Relaxed structures from a DFT study of N on Si's site at the C core of the basal 90° Shockley partial in SiC (P63mc)

They can include metastable forms and reference structures, such as a clean host or a free molecule. Learned potentials proposed many of the starting structures, and made any amorphous part.

The defect in the dipole's cell (C448NSi447, charge -1), relaxed in r2SCAN:
896
Lattice="19.5304 -20.1947 -1.4829 17.7455 20.1947 1.5496 0 0 12.3107" pbc="T T T"
C 7.015 -2.967 -0.052
Si 5.338 -2.252 -0.077
C 19.106 -17.97 -0.029
Si 20.909 -17.35 -0.027
C 20.988 -15.454 -0.006
C 15.691 -15.422 -0.013
Si 17.466 -14.8 -0.006
Si 22.785 -14.836 0.002
C 17.5 -12.905 0.015
C 22.818 -12.928 0.025
Si 15.737 -12.27 0.015
Si 21.045 -12.29 0.023
Si 26.398 -12.333 0.046
C 10.43 -10.41 0.027
C 15.734 -10.39 0.033
C 21.053 -10.393 0.04
Si 13.96 -9.767 0.035
Si 19.272 -9.759 0.04
Si 24.623 -9.757 0.048
C 8.648 -7.947 0.014
C 29.972 -7.83 0.05
Si 10.417 -7.342 0.045
C 31.81 -5.319 0.028
Si 6.937 -4.838 -0.011
Si 28.177 -4.579 0.035
C 33.733 -2.812 -0.004
C 28.167 -2.603 0.001
Si 31.966 -2.15 -0.021
C 26.403 -10.408 0.051
C 13.935 -7.887 0.055
C 19.247 -7.861 0.058
C 24.615 -7.836 0.063
Si 15.689 -7.246 0.06
Si 21.02 -7.231 0.063
Si 26.399 -7.184 0.064
C 10.41 -5.494 0.073
C 15.634 -5.361 0.084
C 20.964 -5.339 0.083
C 26.382 -5.26 0.078
Si 12.131 -4.799 0.083
Si 17.383 -4.72 0.085
Si 22.734 -4.695 0.091
C 12.086 -2.919 0.114
C 17.268 -2.829 0.105
C 22.617 -2.8 0.12
Si 15.471 -2.205 0.107
Si 20.787 -2.187 0.112
Si 26.223 -2.077 0.13
C 15.273 -0.323 0.116
C 20.574 -0.303 0.13
Si 13.462 0.311 0.122
Si 18.766 0.325 0.115
Si 10.347 -2.342 0.196
Si 24.046 0.368 0.19
C 25.841 -0.221 0.298
C 10.051 -0.413 0.541
C 8.417 -0.529 1.162
C 29.62 -0.195 1.303
N 11.048 0.362 1.332
C 2.934 -0.321 1.422
Si 4.783 0.279 1.397
Si 31.411 0.387 1.426
C 4.955 2.173 1.442
Si 18.249 -17.333 1.511
C 23.666 -15.481 1.536
C 18.331 -15.44 1.53
Si 14.835 -14.773 1.53
Si 20.116 -14.815 1.536
Si 7.768 -7.341 1.548
C 7.783 -5.489 1.535
C 4.434 -2.881 1.465
C 30.997 -2.76 1.531
Si 7.911 -2.36 1.47
Si 2.716 -2.215 1.464
Si 34.669 -2.186 1.529
Si 29.207 -2.052 1.5
C 34.879 -0.291 1.492
Si 36.686 0.332 1.507
C 10.655 1.876 1.543
C 31.588 2.276 1.499
Si 6.809 2.73 1.458
Si 33.363 2.883 1.514
Si 28.168 3.022 1.525
C 6.837 4.649 1.5
C 28.182 4.871 1.541
Si 29.951 5.455 1.54
C 12.208 9.773 1.547
Si 10.431 10.43 1.541
Si 15.778 10.407 1.549
C 15.799 12.309 1.531
C 21.101 12.284 1.54
Si 17.584 12.932 1.53
Si 22.874 12.892 1.544
Si 12.241 12.971 1.528
C 17.642 14.824 1.511
C 22.91 14.766 1.525
Si 14.097 15.484 1.506
Si 19.434 15.452 1.511
C 19.551 17.347 1.483
Si 17.81 17.995 1.479
C 25.494 -12.961 1.576
C 14.858 -12.889 1.551
C 20.153 -12.914 1.557
Si 13.093 -12.265 1.552
Si 18.385 -12.281 1.557
Si 23.719 -12.306 1.568
C 13.087 -10.398 1.569
C 18.387 -10.391 1.575
C 23.728 -10.397 1.583
Si 11.312 -9.796 1.569
Si 16.611 -9.757 1.576
Si 21.944 -9.759 1.582
Si 27.294 -9.759 1.592
C 11.298 -7.935 1.583
C 16.583 -7.867 1.595
C 21.927 -7.853 1.599
C 27.296 -7.826 1.599
Si 13.044 -7.277 1.597
Si 18.347 -7.238 1.6
Si 23.706 -7.214 1.605
Si 29.079 -7.176 1.588
C 13.002 -5.4 1.624
C 18.288 -5.35 1.62
C 23.663 -5.313 1.624
C 29.091 -5.239 1.576
Si 9.542 -4.888 1.613
Si 14.729 -4.725 1.622
Si 20.047 -4.712 1.626
Si 30.922 -4.662 1.564
Si 25.443 -4.649 1.628
C 14.614 -2.82 1.644
C 19.926 -2.819 1.648
Si 18.114 -2.196 1.645
C 12.474 -0.252 1.63
C 15.944 2.21 1.63
C 21.252 2.23 1.638
C 26.433 2.39 1.636
Si 12.354 2.758 1.601
Si 17.705 2.84 1.627
Si 22.989 2.877 1.64
C 12.249 4.659 1.583
C 17.622 4.729 1.602
C 22.925 4.761 1.608
Si 8.65 5.244 1.559
Si 14.03 5.328 1.59
Si 19.384 5.366 1.602
Si 24.667 5.432 1.595
C 8.645 7.194 1.55
C 13.997 7.237 1.571
C 19.344 7.259 1.581
C 24.646 7.302 1.579
C 29.956 7.324 1.56
Si 12.207 7.855 1.563
Si 17.563 7.882 1.575
Si 22.872 7.896 1.58
Si 28.182 7.927 1.564
C 17.552 9.772 1.557
C 22.858 9.767 1.566
Si 21.091 10.399 1.559
Si 26.398 10.387 1.571
C 9.568 -3.06 1.673
C 25.349 -2.748 1.665
Si 12.807 -2.202 1.659
Si 23.483 -2.158 1.664
C 17.912 -0.311 1.656
C 23.217 -0.28 1.715
Si 16.093 0.317 1.657
Si 21.416 0.338 1.674
Si 26.624 0.544 1.88
Si 7.627 0.156 2.813
Si 28.833 0.549 2.806
C 5.623 -0.374 2.897
C 19.107 -17.971 3.048
Si 20.91 -17.351 3.049
C 7.01 -2.988 3.013
Si 5.337 -2.249 2.992
C 32.237 -0.263 2.979
Si 2.08 0.315 2.969
Si 34.037 0.349 3.025
C 7.72 2.057 2.985
C 2.248 2.208 2.99
C 29.01 2.396 3.042
Si 4.072 2.811 2.987
Si 30.769 2.945 3.045
Si 5.945 5.31 3.036
C 14.973 14.84 3.048
Si 16.777 15.465 3.046
C 16.892 17.362 3.022
C 20.989 -15.454 3.071
C 15.691 -15.422 3.065
Si 17.466 -14.8 3.072
Si 22.786 -14.836 3.077
C 17.5 -12.905 3.092
C 22.818 -12.928 3.101
Si 15.737 -12.27 3.093
Si 21.046 -12.29 3.1
Si 26.399 -12.335 3.118
C 10.429 -10.411 3.104
C 15.734 -10.39 3.11
C 21.053 -10.393 3.117
C 26.403 -10.41 3.127
Si 13.96 -9.767 3.112
Si 19.272 -9.758 3.117
Si 24.623 -9.757 3.126
C 8.646 -7.949 3.092
C 13.934 -7.887 3.13
C 19.247 -7.861 3.135
C 24.616 -7.837 3.14
C 29.972 -7.831 3.127
Si 10.415 -7.341 3.121
Si 15.687 -7.244 3.134
Si 21.02 -7.231 3.141
Si 26.399 -7.184 3.142
C 10.399 -5.495 3.148
C 31.81 -5.319 3.105
Si 6.933 -4.85 3.059
Si 28.178 -4.579 3.113
C 33.733 -2.812 3.074
C 28.168 -2.603 3.078
Si 31.966 -2.15 3.056
C 34.207 2.24 3.051
Si 9.604 2.497 3.104
C 9.566 4.539 3.081
C 14.943 4.712 3.136
C 20.28 4.738 3.146
C 25.549 4.832 3.135
C 30.814 4.819 3.073
Si 11.327 5.267 3.116
Si 16.714 5.354 3.136
Si 22.034 5.382 3.142
Si 27.303 5.469 3.091
C 11.317 7.204 3.1
C 16.676 7.253 3.116
C 21.999 7.267 3.122
C 27.297 7.329 3.101
Si 9.537 7.846 3.086
Si 14.888 7.871 3.108
Si 20.223 7.884 3.117
Si 25.522 7.916 3.114
C 9.539 9.777 3.079
C 14.884 9.771 3.09
C 20.209 9.767 3.099
C 25.512 9.775 3.11
Si 13.105 10.412 3.083
Si 18.44 10.404 3.092
Si 23.74 10.389 3.103
C 13.126 12.326 3.068
C 18.457 12.299 3.073
C 23.741 12.261 3.087
Si 14.919 12.943 3.066
Si 20.234 12.919 3.074
C 20.287 14.805 3.054
Si 22.07 15.423 3.055
C 15.63 -5.358 3.154
C 20.964 -5.339 3.16
C 26.382 -5.26 3.156
Si 12.106 -4.767 3.159
Si 17.379 -4.718 3.16
Si 22.734 -4.695 3.169
C 12.023 -2.864 3.196
C 17.256 -2.825 3.178
C 22.616 -2.8 3.198
Si 15.45 -2.201 3.184
Si 20.786 -2.186 3.189
Si 26.223 -2.077 3.207
C 15.194 -0.32 3.183
C 20.571 -0.302 3.207
Si 13.331 0.308 3.227
Si 18.761 0.325 3.192
C 13.25 2.191 3.18
C 18.609 2.218 3.17
C 23.87 2.26 3.186
Si 15.022 2.82 3.167
Si 20.359 2.852 3.171
Si 25.572 2.971 3.172
Si 10.233 -2.281 3.26
Si 24.046 0.369 3.268
C 25.841 -0.221 3.375
C 9.622 -0.562 3.691
C 8.169 -0.625 4.354
C 29.621 -0.195 4.381
C 4.432 -2.884 4.544
Si 2.713 -2.217 4.541
C 2.927 -0.324 4.503
Si 4.769 0.273 4.452
Si 31.412 0.387 4.504
C 4.95 2.169 4.518
Si 6.803 2.734 4.522
C 18.007 19.89 4.527
Si 18.25 -17.334 4.588
C 23.666 -15.48 4.612
C 18.332 -15.441 4.608
Si 14.835 -14.773 4.607
Si 20.116 -14.815 4.613
C 14.858 -12.89 4.628
C 20.153 -12.914 4.634
Si 13.093 -12.265 4.629
Si 18.385 -12.281 4.634
Si 23.719 -12.304 4.644
C 13.087 -10.398 4.646
Si 11.312 -9.797 4.646
Si 7.762 -7.349 4.626
C 7.767 -5.502 4.617
Si 30.923 -4.662 4.641
C 30.997 -2.76 4.608
Si 7.835 -2.433 4.586
Si 34.669 -2.186 4.607
Si 29.208 -2.052 4.577
C 34.879 -0.291 4.57
Si 36.686 0.331 4.584
C 31.588 2.276 4.577
Si 33.363 2.883 4.591
Si 28.169 3.022 4.602
C 6.836 4.651 4.569
C 28.182 4.871 4.619
Si 8.652 5.233 4.611
Si 29.951 5.455 4.617
C 8.648 7.189 4.618
C 13.997 7.239 4.649
C 29.956 7.324 4.638
Si 12.206 7.854 4.638
Si 28.182 7.927 4.642
C 12.208 9.772 4.623
C 17.552 9.771 4.634
C 22.857 9.765 4.643
Si 10.43 10.429 4.617
Si 15.777 10.407 4.626
Si 21.09 10.397 4.636
Si 26.398 10.386 4.648
C 15.799 12.309 4.608
C 21.098 12.281 4.617
Si 17.584 12.931 4.608
Si 22.871 12.888 4.621
Si 12.241 12.971 4.605
C 17.642 14.823 4.589
C 22.905 14.76 4.601
Si 14.097 15.484 4.583
Si 19.434 15.451 4.587
C 19.551 17.346 4.558
Si 17.811 17.994 4.555
C 25.495 -12.957 4.652
C 18.387 -10.391 4.652
C 23.727 -10.395 4.66
Si 16.611 -9.757 4.652
Si 21.944 -9.758 4.66
Si 27.293 -9.757 4.669
C 11.297 -7.936 4.659
C 16.582 -7.866 4.669
C 21.927 -7.853 4.676
C 27.295 -7.825 4.677
Si 13.042 -7.275 4.667
Si 18.347 -7.237 4.676
Si 23.706 -7.214 4.682
Si 29.078 -7.176 4.665
C 13 -5.397 4.689
C 18.286 -5.349 4.694
C 23.663 -5.313 4.701
C 29.091 -5.239 4.653
Si 9.528 -4.907 4.691
Si 14.734 -4.734 4.698
Si 20.046 -4.712 4.702
Si 25.443 -4.649 4.706
C 14.625 -2.843 4.722
C 19.924 -2.818 4.723
C 25.349 -2.748 4.743
Si 12.83 -2.232 4.741
Si 18.109 -2.197 4.718
Si 23.483 -2.158 4.741
C 17.897 -0.312 4.724
Si 16.07 0.314 4.725
Si 21.416 0.338 4.749
C 10.533 2.08 4.737
C 15.939 2.206 4.708
C 21.252 2.23 4.715
C 26.433 2.39 4.713
Si 12.303 2.772 4.712
Si 17.701 2.837 4.704
Si 22.989 2.877 4.718
C 12.246 4.673 4.67
C 17.619 4.727 4.68
C 22.925 4.761 4.685
Si 14.025 5.331 4.669
Si 19.383 5.365 4.679
Si 24.667 5.432 4.673
C 19.343 7.258 4.658
C 24.646 7.301 4.656
Si 17.562 7.88 4.652
Si 22.872 7.895 4.657
C 9.523 -3.094 4.762
C 12.523 -0.358 4.803
C 23.217 -0.28 4.792
Si 10.631 0.183 4.944
Si 26.624 0.544 4.957
Si 7.438 0.174 5.893
Si 28.833 0.549 5.884
C 5.582 -0.373 5.996
Si 2.075 0.316 6.048
C 19.107 -17.97 6.126
Si 20.909 -17.35 6.128
C 20.989 -15.454 6.149
C 15.691 -15.422 6.143
Si 17.466 -14.8 6.149
Si 6.921 -4.87 6.149
C 6.976 -3.016 6.128
Si 5.315 -2.264 6.082
Si 31.967 -2.15 6.134
C 32.237 -0.263 6.057
Si 34.037 0.349 6.103
C 7.685 2.086 6.067
C 2.246 2.208 6.068
C 34.208 2.24 6.129
C 29.01 2.396 6.119
Si 4.069 2.813 6.061
Si 30.77 2.945 6.123
Si 5.945 5.316 6.109
C 13.125 12.326 6.146
Si 14.919 12.943 6.143
C 14.973 14.84 6.125
C 20.285 14.804 6.132
Si 22.069 15.419 6.132
Si 16.777 15.465 6.123
C 16.893 17.362 6.099
Si 22.786 -14.835 6.155
C 17.5 -12.905 6.17
C 22.819 -12.927 6.179
Si 15.737 -12.27 6.17
Si 21.046 -12.29 6.177
Si 26.393 -12.325 6.199
C 10.43 -10.411 6.182
C 15.734 -10.389 6.187
C 21.052 -10.392 6.194
C 26.4 -10.403 6.205
Si 13.96 -9.767 6.188
Si 19.272 -9.758 6.195
Si 24.621 -9.754 6.203
C 8.645 -7.951 6.17
C 13.933 -7.887 6.204
C 19.247 -7.861 6.212
C 24.614 -7.835 6.218
C 29.971 -7.83 6.205
Si 10.415 -7.347 6.2
Si 15.689 -7.248 6.211
Si 21.019 -7.231 6.218
Si 26.398 -7.183 6.219
C 10.404 -5.504 6.227
C 15.634 -5.365 6.231
C 20.963 -5.339 6.237
C 26.382 -5.26 6.233
C 31.81 -5.319 6.183
Si 12.122 -4.797 6.237
Si 17.382 -4.721 6.237
Si 22.733 -4.695 6.246
Si 28.178 -4.579 6.19
C 33.734 -2.812 6.151
C 28.168 -2.603 6.156
C 18.608 2.216 6.245
Si 9.549 2.677 6.21
Si 15.02 2.82 6.244
Si 20.359 2.851 6.248
Si 25.572 2.971 6.25
C 9.535 4.614 6.188
C 14.942 4.713 6.214
C 20.28 4.737 6.223
C 25.549 4.832 6.213
C 30.814 4.819 6.151
Si 11.324 5.29 6.198
Si 16.714 5.354 6.214
Si 22.034 5.382 6.22
Si 27.304 5.469 6.169
C 11.315 7.215 6.181
C 16.676 7.253 6.194
C 21.999 7.267 6.199
C 27.298 7.329 6.179
Si 9.534 7.849 6.161
Si 14.888 7.872 6.186
Si 20.223 7.883 6.195
Si 25.522 7.915 6.192
C 9.537 9.778 6.155
C 14.884 9.772 6.168
C 20.208 9.766 6.177
C 25.512 9.774 6.187
Si 13.105 10.413 6.16
Si 18.439 10.403 6.17
Si 23.737 10.386 6.18
C 18.456 12.298 6.15
C 23.735 12.254 6.165
Si 20.233 12.917 6.152
C 12.059 -2.913 6.278
C 17.264 -2.829 6.256
C 22.616 -2.8 6.274
Si 10.284 -2.385 6.314
Si 15.462 -2.21 6.261
Si 20.785 -2.187 6.264
Si 26.223 -2.077 6.285
C 15.233 -0.327 6.278
C 20.569 -0.303 6.28
Si 13.395 0.288 6.314
Si 18.758 0.324 6.263
Si 24.047 0.369 6.345
C 13.251 2.179 6.257
C 23.87 2.259 6.263
C 25.841 -0.221 6.453
C 9.854 -0.563 6.652
C 8.275 -0.561 7.328
C 29.621 -0.195 7.458
Si 4.747 0.284 7.548
C 4.422 -2.883 7.632
Si 7.873 -2.396 7.632
Si 2.706 -2.216 7.625
C 2.919 -0.322 7.588
C 34.879 -0.291 7.648
Si 31.412 0.387 7.581
C 4.941 2.177 7.6
Si 6.786 2.757 7.605
C 19.55 17.346 7.638
Si 17.81 17.994 7.633
C 18.004 19.89 7.607
Si 18.249 -17.333 7.667
C 23.664 -15.477 7.694
C 18.332 -15.44 7.685
Si 14.836 -14.773 7.685
Si 20.116 -14.814 7.691
C 25.493 -12.952 7.733
C 14.858 -12.889 7.706
C 20.154 -12.914 7.712
Si 13.093 -12.265 7.707
Si 18.385 -12.281 7.712
Si 23.717 -12.302 7.724
C 13.087 -10.398 7.724
C 18.388 -10.391 7.73
C 23.726 -10.394 7.738
Si 11.311 -9.797 7.725
Si 16.612 -9.759 7.73
Si 21.943 -9.757 7.738
Si 27.292 -9.755 7.748
C 11.297 -7.937 7.74
C 16.583 -7.869 7.748
Si 7.765 -7.351 7.706
Si 13.046 -7.284 7.747
Si 29.078 -7.176 7.743
C 7.775 -5.502 7.698
C 29.091 -5.239 7.731
Si 30.923 -4.662 7.719
C 30.997 -2.76 7.686
Si 34.669 -2.186 7.685
Si 29.207 -2.052 7.655
Si 36.686 0.332 7.663
C 31.588 2.276 7.654
Si 33.363 2.883 7.669
Si 28.168 3.022 7.68
C 6.826 4.669 7.653
C 12.244 4.675 7.746
C 28.182 4.87 7.696
Si 8.632 5.279 7.706
Si 14.026 5.333 7.746
Si 29.951 5.455 7.695
C 8.64 7.213 7.704
C 13.997 7.241 7.727
C 19.344 7.258 7.736
C 24.646 7.301 7.734
C 29.956 7.324 7.715
Si 12.207 7.861 7.717
Si 17.562 7.88 7.73
Si 22.872 7.895 7.735
Si 28.182 7.927 7.72
C 12.208 9.776 7.702
C 17.552 9.771 7.711
C 22.857 9.764 7.722
Si 10.429 10.43 7.694
Si 15.777 10.407 7.704
Si 21.088 10.395 7.714
Si 26.397 10.384 7.726
C 15.799 12.309 7.686
C 21.095 12.278 7.695
Si 17.584 12.931 7.685
Si 22.866 12.882 7.699
Si 12.24 12.971 7.682
C 17.641 14.823 7.667
C 22.896 14.75 7.682
Si 14.098 15.484 7.661
Si 19.434 15.45 7.665
C 21.926 -7.852 7.754
C 27.295 -7.824 7.755
Si 18.347 -7.239 7.753
Si 23.705 -7.213 7.76
C 13.009 -5.412 7.771
C 18.289 -5.351 7.772
C 23.662 -5.313 7.779
Si 9.534 -4.908 7.768
Si 14.742 -4.741 7.777
Si 20.048 -4.713 7.78
Si 25.443 -4.649 7.783
C 9.546 -3.083 7.84
C 14.641 -2.851 7.802
C 19.928 -2.82 7.801
C 25.349 -2.748 7.82
Si 12.852 -2.248 7.821
Si 18.117 -2.198 7.796
Si 23.483 -2.158 7.818
C 17.915 -0.313 7.805
Si 16.099 0.313 7.807
Si 21.415 0.338 7.825
C 10.518 2.09 7.795
C 15.946 2.206 7.783
C 21.253 2.229 7.791
C 26.433 2.39 7.791
Si 12.307 2.771 7.783
Si 17.705 2.839 7.78
Si 22.99 2.876 7.795
C 17.621 4.728 7.757
C 22.925 4.76 7.763
Si 19.384 5.366 7.757
Si 24.667 5.432 7.75
C 12.572 -0.367 7.891
C 23.217 -0.28 7.868
Si 26.624 0.544 8.035
Si 10.696 0.191 8.056
Si 7.496 0.201 8.945
Si 28.833 0.549 8.962
C 5.617 -0.364 9.059
C 32.236 -0.263 9.134
Si 2.075 0.318 9.133
C 7.693 2.103 9.137
C 2.245 2.21 9.149
Si 4.065 2.818 9.146
C 19.106 -17.97 9.204
Si 20.908 -17.348 9.208
C 20.988 -15.453 9.228
C 15.691 -15.422 9.22
Si 17.466 -14.8 9.227
Si 22.785 -14.834 9.236
C 17.5 -12.905 9.247
Si 15.738 -12.271 9.248
Si 6.933 -4.85 9.221
C 7.006 -2.981 9.185
C 33.733 -2.812 9.229
C 28.167 -2.603 9.233
Si 5.329 -2.256 9.154
Si 31.966 -2.15 9.212
Si 34.036 0.35 9.181
C 34.207 2.24 9.206
C 29.01 2.396 9.197
Si 30.769 2.945 9.201
C 30.814 4.819 9.228
Si 5.939 5.322 9.194
Si 27.303 5.469 9.246
Si 9.534 7.857 9.245
C 9.537 9.783 9.236
C 14.884 9.773 9.245
Si 13.105 10.414 9.239
Si 18.439 10.404 9.248
C 13.125 12.327 9.224
C 18.455 12.298 9.229
C 23.737 12.256 9.243
Si 14.919 12.944 9.222
Si 20.232 12.917 9.23
C 14.973 14.84 9.203
C 20.283 14.804 9.211
Si 22.065 15.418 9.213
Si 16.777 15.465 9.202
C 16.892 17.362 9.178
C 22.818 -12.926 9.258
Si 21.045 -12.289 9.256
Si 26.394 -12.327 9.28
C 10.429 -10.412 9.261
C 15.735 -10.39 9.266
C 21.052 -10.392 9.273
C 26.401 -10.405 9.284
Si 13.961 -9.77 9.267
Si 19.272 -9.759 9.273
Si 24.621 -9.755 9.282
C 8.647 -7.949 9.25
C 13.937 -7.891 9.284
C 19.247 -7.861 9.29
C 24.615 -7.835 9.296
C 29.972 -7.829 9.283
Si 10.416 -7.342 9.281
Si 15.691 -7.25 9.29
Si 21.019 -7.231 9.296
Si 26.398 -7.183 9.297
C 10.405 -5.492 9.31
C 15.638 -5.368 9.311
C 20.964 -5.339 9.315
C 26.381 -5.26 9.311
C 31.81 -5.319 9.261
Si 12.131 -4.804 9.316
Si 17.386 -4.722 9.316
Si 22.734 -4.695 9.324
Si 28.177 -4.579 9.268
C 17.273 -2.831 9.335
Si 15.476 -2.211 9.339
Si 20.788 -2.187 9.343
Si 18.77 0.324 9.343
C 13.261 2.179 9.326
C 18.614 2.217 9.322
C 23.869 2.259 9.341
Si 9.556 2.692 9.28
Si 15.029 2.823 9.316
Si 20.362 2.852 9.325
Si 25.572 2.971 9.328
C 9.536 4.626 9.264
C 14.945 4.715 9.29
C 20.282 4.738 9.3
C 25.549 4.832 9.29
Si 11.327 5.297 9.275
Si 16.717 5.356 9.29
Si 22.035 5.382 9.298
C 11.315 7.221 9.258
C 16.677 7.254 9.271
C 22 7.267 9.278
C 27.298 7.329 9.257
Si 14.889 7.874 9.263
Si 20.223 7.884 9.273
Si 25.522 7.915 9.27
C 20.208 9.766 9.256
C 25.512 9.774 9.266
Si 23.738 10.386 9.259
C 12.078 -2.922 9.356
C 22.617 -2.801 9.352
Si 10.313 -2.389 9.4
Si 26.223 -2.077 9.362
C 15.261 -0.326 9.357
C 20.576 -0.304 9.359
Si 13.433 0.286 9.394
Si 24.045 0.368 9.422
C 25.84 -0.221 9.53
C 9.902 -0.562 9.71
C 8.322 -0.549 10.378
C 29.62 -0.195 10.536
Si 4.779 0.285 10.629
Si 18.249 -17.333 10.745
C 4.435 -2.877 10.704
Si 7.888 -2.376 10.706
Si 2.714 -2.215 10.701
Si 29.207 -2.052 10.733
C 2.938 -0.321 10.663
C 34.878 -0.291 10.726
Si 36.684 0.333 10.742
Si 31.411 0.387 10.659
C 4.949 2.178 10.678
C 31.588 2.276 10.732
Si 6.794 2.755 10.685
Si 33.363 2.883 10.747
C 6.83 4.667 10.732
C 17.641 14.823 10.745
Si 14.097 15.484 10.739
Si 19.433 15.451 10.745
C 19.548 17.347 10.719
Si 17.808 17.995 10.714
C 18.005 19.891 10.688
C 23.665 -15.479 10.771
C 18.331 -15.44 10.764
Si 14.835 -14.773 10.763
Si 20.115 -14.814 10.77
C 25.494 -12.958 10.812
C 14.858 -12.89 10.784
C 20.153 -12.914 10.79
Si 13.093 -12.265 10.785
Si 18.385 -12.281 10.79
Si 23.718 -12.305 10.803
C 13.088 -10.398 10.803
C 18.387 -10.391 10.808
C 23.727 -10.396 10.816
Si 11.312 -9.797 10.803
Si 16.611 -9.758 10.809
Si 21.944 -9.758 10.816
Si 27.293 -9.757 10.826
C 11.299 -7.936 10.817
C 16.583 -7.867 10.828
C 21.926 -7.853 10.832
C 27.295 -7.825 10.833
Si 7.769 -7.339 10.783
Si 13.049 -7.285 10.827
Si 18.347 -7.239 10.833
Si 23.706 -7.214 10.838
Si 29.079 -7.176 10.821
C 7.782 -5.482 10.773
C 29.091 -5.239 10.809
Si 30.922 -4.662 10.797
C 30.997 -2.76 10.764
Si 34.668 -2.185 10.763
C 10.542 2.097 10.839
Si 12.324 2.782 10.849
Si 28.168 3.022 10.758
C 12.251 4.681 10.818
C 17.624 4.73 10.834
C 22.925 4.761 10.841
C 28.182 4.871 10.774
Si 8.638 5.269 10.791
Si 14.031 5.337 10.822
Si 19.386 5.367 10.834
Si 24.667 5.432 10.828
Si 29.951 5.455 10.773
C 8.643 7.207 10.786
C 13.999 7.243 10.804
C 19.344 7.259 10.814
C 24.646 7.301 10.812
C 29.956 7.325 10.793
Si 12.208 7.861 10.796
Si 17.563 7.882 10.808
Si 22.872 7.896 10.814
Si 28.182 7.926 10.798
C 12.208 9.776 10.78
C 17.552 9.772 10.789
C 22.858 9.766 10.8
Si 10.43 10.432 10.774
Si 15.777 10.407 10.782
Si 21.09 10.398 10.792
Si 26.398 10.385 10.805
C 15.799 12.309 10.764
C 21.099 12.282 10.773
Si 17.584 12.931 10.764
Si 22.871 12.888 10.777
Si 12.241 12.972 10.761
C 22.906 14.761 10.759
C 13.014 -5.412 10.851
C 18.289 -5.351 10.853
C 23.662 -5.313 10.857
Si 9.543 -4.886 10.857
Si 14.745 -4.741 10.854
Si 20.048 -4.713 10.859
Si 25.443 -4.649 10.861
C 9.565 -3.046 10.934
C 14.65 -2.851 10.877
C 19.93 -2.82 10.88
C 25.349 -2.748 10.898
Si 12.869 -2.244 10.895
Si 18.12 -2.198 10.876
Si 23.483 -2.158 10.897
C 17.927 -0.313 10.883
C 23.217 -0.28 10.948
Si 16.118 0.316 10.883
Si 21.416 0.338 10.905
C 15.957 2.209 10.856
C 21.252 2.229 10.87
C 26.433 2.39 10.869
Si 17.712 2.841 10.856
Si 22.99 2.876 10.873
C 12.597 -0.364 10.95
Si 10.736 0.215 11.128
Si 26.623 0.544 11.113
Si 7.552 0.199 12.037
Si 28.833 0.549 12.039
C 5.651 -0.365 12.141
C 32.236 -0.263 12.212
Si 2.079 0.318 12.207
C 7.712 2.097 12.209
C 2.247 2.21 12.225
Si 4.07 2.815 12.225
Si 34.036 0.35 12.259
C 34.207 2.241 12.284
C 29.01 2.396 12.275
Si 9.586 2.647 12.338
Si 30.769 2.945 12.278
C 9.552 4.597 12.346
C 30.814 4.819 12.306
Si 5.944 5.313 12.276
Si 27.303 5.469 12.324
C 11.317 7.213 12.335
C 16.678 7.256 12.349
C 27.298 7.329 12.335
Si 9.535 7.851 12.325
Si 14.889 7.873 12.342
Si 25.522 7.916 12.348
C 9.539 9.78 12.314
C 14.884 9.772 12.324
C 20.209 9.768 12.333
C 25.512 9.775 12.344
Si 13.106 10.413 12.317
Si 18.44 10.405 12.326
Si 23.74 10.39 12.336
C 13.126 12.326 12.302
C 18.457 12.299 12.306
C 23.741 12.262 12.321
Si 14.919 12.943 12.3
Si 20.235 12.919 12.308
C 14.973 14.84 12.281
C 20.288 14.806 12.288
Si 22.071 15.424 12.29
Si 16.776 15.465 12.28
C 16.891 17.362 12.256
C 13.29 2.193 12.381
C 18.61 2.218 12.403
C 23.869 2.259 12.419
Si 15.045 2.831 12.387
Si 20.361 2.852 12.404
Si 25.572 2.971 12.406
C 14.952 4.72 12.366
C 20.281 4.738 12.378
C 25.549 4.832 12.368
Si 11.332 5.287 12.352
Si 16.72 5.359 12.368
Si 22.035 5.382 12.376
C 22 7.268 12.355
Si 20.223 7.885 12.351
C 18.006 19.891 13.761
